Formula & Space group & Case & Method & Remark & Result & lab value \\
\hline
NiPSe & Pmn2_1, no. 31 & - & HSE06 & - & DOS within ~0.2 eV of EF 0.404 states/eV per atom & - \\
Cr2SiMoC4 & P3m1, no. 156 & - & PBEsol & - & DOS within ~0.2 eV of EF 0.776 states/eV per atom; degree of spin polarisation around EF 23.47 %; maximum local spin moment 1.236 Bohr magnetons & - \\
CaZr2Co2 & I4/mmm, no. 139 & - & HSE06 & - & DOS within ~0.2 eV of EF 0.588 states/eV per atom & - \\
Sr3In2SnGe & Imm2, no. 44 & - & r²SCAN+SOC & - & DOS within ~0.2 eV of EF 0.277 states/eV per atom & - \\
HfFe4Au & F-43m, no. 216 & - & SCAN+rVV10 & - & DOS within ~0.2 eV of EF 0.449 states/eV per atom; degree of spin polarisation around EF -16.80 %; maximum local spin moment 2.507 Bohr magnetons & - \\
WTiSiGe3 & C2, no. 5 & - & r2SCAN & - & DOS within ~0.2 eV of EF 0.336 states/eV per atom; Drude plasma energy ħω_p averaged over directions 2.989 eV; ρ × λ (directional average) 24.70 10⁻¹⁶ Ω m² & - \\
VCrIr3Co3 & P-6m2 & - & r2SCAN & doubtful & DOS within ~0.2 eV of EF 0.715 states/eV per atom; degree of spin polarisation around EF -47.24 %; maximum local spin moment 2.712 Bohr magnetons & - \\
WSiC2 & R3m, no. 160 & - & HSE06 & - & DOS within ~0.2 eV of EF 0.313 states/eV per atom; average electron speed at the Fermi level 4.156 10⁵ m/s & - \\
NbRu2Al & Fm-3m, no. 225 & -0.8% strain applied along the [001] axis & r2SCAN & - & DOS within ~0.2 eV of EF 0.047 states/eV per atom; E_strain 1.077 meV per atom; applied uniaxial stress (σ > 0 for tension) -2.972 GPa & - \\
Au3InSb2 & I4/mmm, no. 139 & - & r2SCAN & - & DOS within ~0.2 eV of EF 0.383 states/eV per atom & - \\
LaPd2Ga & P6_3/mmc, no. 194 & - & r²SCAN+D3(BJ)-ATM & - & DOS within ~0.2 eV of EF 0.493 states/eV per atom & - \\
TiV2TaC4 & Pmm2 & - & HSE06 & - & DOS within ~0.2 eV of EF 0.288 states/eV per atom & - \\
MgV2Ga4 & I4/mmm, no. 139 & - & r²SCAN-L & - & DOS within ~0.2 eV of EF 0.473 states/eV per atom & - \\
NbWAlCu & Pmm2, no. 25 & lattice parameters set to NbWIrCu values & r2SCAN & - & DOS within ~0.2 eV of EF 0.609 states/eV per atom; average electron speed at the Fermi level 3.338 10⁵ m/s; Drude plasma energy ħω_p averaged over directions 4.167 eV; ρ × λ (directional average) 12.54 10⁻¹⁶ Ω m² & - \\
Y2Ir2Zn & Immm, no. 71 & - & LDA & - & DOS within ~0.2 eV of EF 0.498 states/eV per atom & - \\
ordered Sn0.5Ge0.25Si0.25 & P3m1, no. 156 & biaxially strained by +0.75% in the (11-20) plane & LDA & - & DOS within ~0.2 eV of EF 0.252 states/eV per atom; average electron speed at the Fermi level 4.510 10⁵ m/s & - \\
PtNi2Si4 & R-3m, no. 166 & - & HSEsol & - & DOS within ~0.2 eV of EF 0.207 states/eV per atom; arithmetic mean of the Voigt and Reuss shear moduli 74.84 GPa; E_Hill 199.1 GPa; C11 277.9 GPa; C12 193.6 GPa; C13 98.15 GPa & - \\
ZnIr2Sn2 & P-3m1, no. 164 & - & vdW-DF2 & - & DOS within ~0.2 eV of EF 0.557 states/eV per atom & - \\
AlB3N3As & Cm & on the lattice of AlB3N3P & vdW-DF2 & - & DOS within ~0.2 eV of EF 0.106 states/eV per atom & - \\
CrSnO2 & P6_3/mmc, no. 194 & biaxially strained by +1.5% in the (11-20) plane & LDA (VWN) & doubtful: the average over energy may be far from the value at the Fermi level itself, and can even change the other way & DOS within ~0.2 eV of EF 0.185 states/eV per atom; degree of spin polarisation around EF 46.63 % & - \\
Ca3ZnAl3Ga2 & P-62m, no. 189 & lattice parameters set to Ca3ZnAl3Sn2 values & r2SCAN & - & DOS within ~0.2 eV of EF 0.443 states/eV per atom & - \\
BaAuIn3 & I4mm, no. 107 & - & r²SCAN+SOC & - & DOS within ~0.2 eV of EF 0.384 states/eV per atom & - \\
full-Heusler MnCo2Sn & - & sheared by +3.38% between the [110] and [001] axes & LDA & - & DOS within ~0.2 eV of EF 0.348 states/eV per atom; average electron speed at the Fermi level 4.969 10⁵ m/s; degree of spin polarisation around EF 65.76 %; maximum local spin moment 2.991 Bohr magnetons; E_strain 5.395 meV per atom; tangential stress 4.115 GPa & unstrained MnCo2Sn (L2_1, Fm-3m): ordered moment 4 μB (for Mn) \\
PtSi2 & Fm-3m, no. 225 & - & vdW-DF-C09 & - & DOS within ~0.2 eV of EF 0.308 states/eV per atom; average electron speed at the Fermi level 6.783 10⁵ m/s & - \\
K2ScRuO6 & Amm2, no. 38 & - & HSE06 & doubtful: the cells may be in different spin or electronic states, so their differences needn't come from the stated change & DOS within ~0.2 eV of EF 0.203 states/eV per atom; degree of spin polarisation around EF 100 %; maximum local spin moment 0.776 Bohr magnetons & - \\
Ba & Im-3m & +3% biaxial strain in the (001) plane, other dimensions held & HSE06 & - & DOS within ~0.2 eV of EF 1.145 states/eV per atom; average electron speed at the Fermi level 3.842 10⁵ m/s; E_strain 6.971 meV per atom; mean in-plane normal stress in the tension-positive convention 0.492 GPa & - \\
LaPtAs & P6_3/mmc, no. 194 & - & r²SCAN+SOC & doubtful & DOS within ~0.2 eV of EF 0.275 states/eV per atom & - \\
Pt8AgAu & P2/m, no. 10 & - & PBEsol & - & DOS within ~0.2 eV of EF 1.388 states/eV per atom; arithmetic mean of the Voigt and Reuss shear moduli 62.98 GPa; E_Hill 174.5 GPa; VRH Poisson's ratio 0.385; longitudinal sound velocity vl (polycrystalline) 4.086 km/s; polycrystalline transverse sound velocity 1.765 km/s & - \\
Mg2Y2LuIn & P-3m1, no. 164 & - & PBEsol & - & DOS within ~0.2 eV of EF 0.834 states/eV per atom & - \\
MnGa & Cmcm, no. 63 & sheared by +1.2% between the [100] and [010] axes & LDA & - & DOS within ~0.2 eV of EF 0.678 states/eV per atom; average electron speed at the Fermi level 3.288 10⁵ m/s; degree of spin polarisation around EF -18.14 %; maximum local spin moment 2.652 Bohr magnetons & - \\
HfNbTi2N4 & Cmmm, no. 65 & - & HSE06 & doubtful: the k-mesh, or the interpolation on it, may be too coarse & DOS within ~0.2 eV of EF 0.362 states/eV per atom & - \\
TaPtRhZn & I-4m2 & - & HSE06 & - & DOS within ~0.2 eV of EF 0.106 states/eV per atom & - \\